DFT results

Calculations on a Ti substitutional on Nb (Ti(Nb)) in MgNbPd6 [P4/mmm] (1/4 substitution) with SG4 (remark: doubtful: it includes the strain energy of another functional's geometry) yield a substitution energy E_sub of -0.52 eV.
With DFT-r2SCAN, we obtain for the (100) surface plane of WTiO4 [P2_12_12] (4.6 Å thick) a theoretical band gap of 0.56 eV.
With CAM-B3LYP, we obtain for KAgF4 [I4/mcm] a theoretical maximum bandgap in the neighbourhood of the Fermi energy of 7.293 eV and a theoretical E_LUMO − E_HOMO of 7.293 eV.
With DFT-PBEsol, we obtain for an Ir substitutional on Co (Ir(Co)) in CoPt3 [I4/mmm] (1/8 substitution) a density of electronic states g(E) within roughly 0.4 eV on either side of the Fermi level of 1.320 states/eV per atom, a spin polarisation near the Fermi level of -23.31 %, a total magnetic moment per cell of 20 Bohr magnetons and a maximum local spin moment of 1.981 Bohr magnetons.
With DFT-r2SCAN, we obtain for the (11-20) surface plane of BaPtZn [P6_3/mmc] (6.6 Å thick) a surface energy γ of 0.77 J m-2.
With rMS-RPBEl, we obtain for the (110) surface plane of VW2GeSi5 [I4mm] (9.0 Å thick) a density of electronic states g(E) within roughly 0.2 eV on either side of the Fermi level of 0.598 states/eV per atom.
Calculations on a neutral In-on-Al antisite (site 4 of 4) in In2Al2N3Sb [Pm] (32-atom cell) with DFT-r2SCAN yield a mean outward relaxation of the nearest neighbours around the defect of 0.208 Å and a maximum host-atom displacement of 0.221 Å.
Calculations on KRb3Al4As4O2 [P1] with DFT-PBEsol yield an E_f of -1.14 eV atom⁻¹.
With MS-PBEl, we obtain for the (100) surface plane of Mg3Si2 [P4_32_12] (10.4 Å thick) a vacuum work function of 3.45 eV.
Calculations on In5GaN5Sb [P3m1] with mBEEF yield a density of electronic states g(E) within roughly 0.4 eV on either side of the Fermi level of 0.100 states/eV per atom.
Calculations on S substituting for O (3-fold site) in LiAlSi2O6 [C222] (1 in 18) with DFT-r2SCAN yield a length of lattice vector a of 5.233 Å, a lattice parameter b of 9.239 Å, a lattice constant c of 5.480 Å, an average distance from the dopant site to its 3 nearest neighbors of 2.210 Å and a volume change per atom of 1.698 %.
Calculations on ZrTaC2 [P4/nmm] with DFT-r2SCAN yield an E_f of -0.91 eV atom⁻¹.
With DFT-HSE06, we obtain for the (10-11) surface of IrCo [P-3m1] (6.6 Å film) a vacuum work function of 4.51 eV.
With DFT-r2SCAN, we obtain for a P substitutional on Sb (P(Sb)) in CoZnSb [F-43m] (1/8 substitution) a substitution energy E_sub of -0.19 eV.
With DFT-r2SCAN, we obtain for Nb2MnFe2Al [Cmcm] a bulk modulus K of 176 GPa.
Calculations on the (110) surface plane of MnGa2O4 [C2/m] (11.5 Å thick) with N12 (remark: not the ground state) yield a magnetization M of 0.71 μ_B/atom.
With DFT-r2SCAN, we obtain for the (0001) surface plane of Nb4W3 [R-3m] (6.5 Å thick) a surface energy γ of 3.57 J m-2.
With HLE16, we obtain for the (11-20) surface of CdZn3Te4 [R3m] (8.7 Å film) an EA of 4.27 eV.
Calculations on Ta4Nb2VC7 [R3m] with r²SCAN+SOC yield a density of electronic states g(E) within roughly 0.4 eV on either side of the Fermi level of 0.362 states/eV per atom.
Calculations on an I substitutional on Se (I(Se)) (site 3 of 6) in HfPt4S4Se6 [Cm] (1/12 substitution) with r²SCAN+D3(BJ) yield a length of lattice vector a of 31.08 Å, a lattice parameter b of 3.648 Å, a lattice constant c of 5.817 Å, an average distance from the dopant site to its 3 nearest neighbors of 2.846 Å and a volume change per atom of 1.930 %.
Calculations on a 2D form of InGa5TeSe5 with DFT (LDA) (remark: doubtful) yield an E_vac − E_VBM of 5.70 eV.
As measured, Sn (I41/amd) has a mean surface energy of 0.685 J/m² (at the melting point). With PET-OMAD-S (machine-learned potential), we obtain for the (0001) surface of hcp Sn [P63/mmc] (10.6 Å film) a surface energy γ of 0.34 J m-2.
With DFT-HSE06, we obtain for the neutral Y vacancy (V(Y)) in YZrPSe [R3m] (supercell of 28 atoms) a density of electronic states g(E) within roughly 0.4 eV on either side of the Fermi level of 0.291 states/eV per atom.
With DFT-r2SCAN, we obtain for the neutral Rh vacancy (V(Rh)) (5-fold site) in Sr2Rh3PtGa4 [P-4m2] (30-atom cell, chemical potentials of the pure elements) a formation energy E_f of 1.59 eV.
With DFT-r2SCAN, we obtain for Ni substituting for Co in Y2CoPtC [P4/mmm] (1 in 6) a density of electronic states g(E) within roughly 0.4 eV on either side of the Fermi level of 0.449 states/eV per atom.
Calculations on Ta substituting for Nb (site 5 of 5) in Nb2AsP [C2] (1 in 16) with DFT-HSE06 (remark: doubtful: it includes the strain energy of another functional's geometry) yield a substitution energy E_sub of 0.21 eV.
Calculations on the (11-20) surface plane of SrIn2SnO6 [R-3] (5.5 Å thick) with HISS+SOC (remark: doubtful: it includes the strain energy of another functional's geometry) yield a surface energy γ of 1.04 J m-2.
Calculations on RhAsP [P2_1/c] with PET-OMAD-S (machine-learned potential) yield a lowest zone-center optical phonon frequency (negative if imaginary) of 111.2 1/cm.
Calculations on Ca6HfSe2S6 [Fm-3m] with r²SCAN0 yield a theoretical band gap of 4.22 eV.
Calculations on a neutral S vacancy (3-fold site) in GaSeS [P1] (36-atom cell, from the pure elements) with vdW-DF2 (remark: doubtful: it includes the strain energy of another functional's geometry) yield a formation energy E_f of 2.20 eV.
Calculations on the (10-10) surface plane of RuCoNi2 [R-3m] (5.1 Å thick) with DFT-HSE06 yield a magnetization M of 1.35 μ_B/atom.
Calculations on the (010) surface plane of HgZn2Te3 [Cc] (6.6 Å thick) with HSEsol yield a theoretical band gap of 2.07 eV.